Calculated properties

AM05 predicts that In2Au4AsBi (I4/mmm) (remark: doubtful: it includes the strain energy of another functional's geometry) has a formation energy per atom of 0.0 eV atom⁻¹. PET-MAD-S 1.6 (machine-learned potential) predicts that ordered HgS0.25Se0.25Te0.5 (P3m1, No. 156) has a formation energy per atom of -0.2 eV atom⁻¹. r²SCAN+D4 predicts that AlCsSeS (Ama2, No. 40) (remark: doubtful: it includes the strain energy of another functional's geometry) has a formation energy per atom of -1.5 eV atom⁻¹. DFT (r2SCAN) gives CaPdO3 (Cmcm) a formation energy per atom of -1.7 eV atom⁻¹. BEEF-vdW gives LuTaO4 (P2/c) a formation energy per atom of -3.3 eV atom⁻¹. r²SCAN+rVV10 predicts that CoHf5 (P4/mmm, No. 123) has a formation energy per atom of 0.0 eV atom⁻¹. hybrid DFT (HSE06) gives Ga2CuPd4Y (P4/mmm, No. 123) (remark: doubtful: it includes the strain energy of another functional's geometry) a formation energy per atom of -0.8 eV atom⁻¹. BLYP predicts that VZnN2 (R-3m, No. 166) has a formation energy per atom of -0.6 eV atom⁻¹. DFT (PBEsol) predicts that Ga6ZrMg (P4/mmm, No. 123) has a formation energy per atom of -0.3 eV atom⁻¹. DFT (r2SCAN) predicts that InGeSn4Te6 (C2/m, No. 12) has a formation energy per atom of -0.2 eV atom⁻¹. DFT (PBEsol) predicts that SrPdCuGe2 (I-4m2) has a formation energy per atom of -0.6 eV atom⁻¹. AM05 predicts that BaSiCl6 (Fm-3m, No. 225) has a formation energy per atom of -1.5 eV atom⁻¹. rSCAN predicts that Cd2PbS2Se (Cmc21, No. 36) (remark: doubtful: it includes the strain energy of another functional's geometry) has a formation energy per atom of -0.7 eV atom⁻¹. mBEEF gives Zr3MoIr2 (Cmmm) a formation energy per atom of -0.7 eV atom⁻¹. DFT (LDA) gives ordered Hf0.25Zr0.25Ti0.5N (Pmm2, No. 25) (remark: doubtful: it includes the strain energy of another functional's geometry) a formation energy per atom of -2.1 eV atom⁻¹. hybrid DFT (HSE06) gives AlY3Sc2N6 (Cmmm, No. 65) a formation energy per atom of -1.7 eV atom⁻¹. DFT (LDA) gives Ca2CdNi2 (Immm) a formation energy per atom of -0.2 eV atom⁻¹. PET-OMat-S (machine-learned potential) gives Ti4RhAu7 (C2/m) a formation energy per atom of -0.3 eV atom⁻¹. DFT (LDA) predicts that VWSe3Te (P3m1) has a formation energy per atom of -0.5 eV atom⁻¹. PBEsol+D3(BJ) predicts that BiGa2PO8 (Cmmm, No. 65) (remark: doubtful: it includes the strain energy of another functional's geometry) has a formation energy per atom of -1.6 eV atom⁻¹. DFT (r2SCAN) predicts that IrNb8 (I4/mmm, No. 139) has a formation energy per atom of -0.2 eV atom⁻¹. hybrid DFT (HSE06) gives V2Ru3Ir3 (P-6m2) (remark: doubtful: it includes the strain energy of another functional's geometry) a formation energy per atom of -0.4 eV atom⁻¹. PBEsol+D3(BJ) predicts that Rb2Cs2HFBr2 (P2/m, No. 10) (remark: doubtful: it includes the strain energy of another functional's geometry) has a formation energy per atom of -1.7 eV atom⁻¹. DFT (PBEsol) gives IrZrLiGe (F-43m, No. 216) a formation energy per atom of -0.8 eV atom⁻¹. hybrid DFT (HSE06) gives RhNb (P21/m, No. 11) (remark: doubtful: it includes the strain energy of another functional's geometry) a formation energy per atom of -0.6 eV atom⁻¹. DFT (r2SCAN) predicts that ordered HfS1.5Te0.5 (P3m1, No. 156) (remark: doubtful: it includes the strain energy of another functional's geometry) has a formation energy per atom of -1.6 eV atom⁻¹. DFT (r2SCAN) predicts that K3NbO4 (Imm2) has a formation energy per atom of -2.3 eV atom⁻¹. hybrid DFT (HSE06) gives ordered Zr0.25Ti0.75Si (Pm, No. 6) a formation energy per atom of -0.9 eV atom⁻¹. DFT (PBEsol) predicts that PbZrSr2O6 (R3, No. 146) has a formation energy per atom of -2.6 eV atom⁻¹. PET-OMAD-S (machine-learned potential) predicts that ordered CdS0.2Se0.8 (R3m, No. 160) has a formation energy per atom of -0.6 eV atom⁻¹. MS1 predicts that Ga5RuSc (P4/mmm, No. 123) has a formation energy per atom of -0.5 eV atom⁻¹. hybrid DFT (HSE06) gives Ti5TaC3 (R3, No. 146) (remark: doubtful: it includes the strain energy of another functional's geometry) a formation energy per atom of -0.7 eV atom⁻¹.